{"compound": "monoclinic HfO2", "space_group": "P21/c", "system": "In on Hf's site next to Ti on Hf's site, charge 0, spin 1/2, about C1 symmetry, nucleus: Ti with 7 O at 1.89 to 2.27 Å, part of the defect, 2.05 Å from the atom with the most spin", "method": "DD-PBE0 on HSE06 geometries", "remark": "a lower, rearranged state exists", "local spin population from Voronoi analysis [electrons]": -0.034}
{"compound": "diamond cubic Si", "system": "hydrogen interstitial adjacent to a substitutional sulfur dopant, charge 0, spin 1/2, about C3v symmetry, nucleus: Si with 4 Si at 2.36 to 2.37 Å, 5.91 Å from the atom with the most spin, mean of 6 alike", "method": "PBEsol on HSE06 geometries", "remark": "the cell is far too small for this state", "local spin population from Voronoi analysis [electrons]": 0.009}